Calculated properties

Calculations on the initial uptake of bis(cyclopentadienyl)cobalt after the inhibitor aniline (100 Pa; a layer with a one-molecule gap in each cell wherever it stays) on bare copper(111) versus amorphous SiO2, OH coverage 4.1 nm⁻² (precursor supplied at 10 Pa) with transition-state theory on optB88-vdW//r2SCAN+rVV10 (no better than guessing on published processes) (remark: r2SCAN+rVV10 missed its lab check on sticking probabilities; first steps on ideal surfaces, not a film's selectivity; one patch of a glass that a learned potential made; the slab has a lower form; this approach missed its lab check on selectivity; uptake on Cu(111) is rough) yield a base-10 logarithm of the uptake rate on Cu(111) relative to SiO2 at 150 °C of 2.2, a base-10 logarithm of the uptake rate on Cu(111) relative to SiO2 at 250 °C of 0.6 and a base-10 logarithm of the uptake rate on Cu(111) relative to SiO2 at 350 °C of -0.5.